When Ni (fcc, Fm-3m) is measured, the ordered moment is 0.6 μB (for Ni, 0 K, neutron diffraction). Calculations on nickel in No. 229 with GGA-PBE yield a density of electronic states g(E) within roughly 0.2 eV on either side of the Fermi level of 1.756 states/eV per atom, a spin polarisation in the vicinity of the Fermi level of -70.28 %, a largest atomic spin magnetic moment of 0.590 μ_B and an E − E$_{fcc}$ of 94.25 meV atom⁻¹.
With GGA-PBEsol, we obtain for Co$_{3}$Ir in No. 187 a density of electronic states g(E) within roughly 0.2 eV on either side of the Fermi level of 1.205 states/eV per atom, a mean Fermi velocity ⟨v$_{F}$⟩ of 2.738 10⁵ m/s, a spin polarisation in the vicinity of the Fermi level of -15.04 % and a largest atomic spin magnetic moment of 1.765 μ_B.
Calculations on MoN$_{5}$Ti$_{4}$ in No. 166 (-1.5% uniaxial strain along [0001]) with r²SCAN yield a density of electronic states g(E) within roughly 0.2 eV on either side of the Fermi level of 0.414 states/eV per atom.
With GGA-PBEsol, we obtain for InCu3O2 in R-3m (at 10 GPa) a density of electronic states g(E) within roughly 0.2 eV on either side of the Fermi level of 0.139 states/eV per atom.
Calculations on tungsten phosphide in No. 216 (at 10 GPa) with r²SCAN yield a density of electronic states g(E) within roughly 0.2 eV on either side of the Fermi level of 1.300 states/eV per atom.
Calculations on B2 InRh with GGA-PBE yield a density of electronic states g(E) within roughly 0.2 eV on either side of the Fermi level of 0.585 states/eV per atom and a mean Fermi velocity ⟨v$_{F}$⟩ of 3.646 10⁵ m/s.
Calculations on monoclinic SnReSe₂Te₂ in Pm, #6 (at 1.5 GPa) with r²SCAN+rVV10 yield a density of electronic states g(E) within roughly 0.2 eV on either side of the Fermi level of 0.426 states/eV per atom.
Calculations on a sheet of VSe2 (+3% uniaxial strain along a shortest lattice vector) with GGA-PBEsol yield a density of electronic states g(E) within roughly 0.2 eV on either side of the Fermi level of 0.513 states/eV per atom, a spin polarisation in the vicinity of the Fermi level of -5.22 %, a largest atomic spin magnetic moment of 0.755 μ_B, an energy difference ΔE with respect to the unstrained lattice of 5.526 meV atom⁻¹ and a 2D uniaxial stress σ (positive in tension) of 2.070 N/m.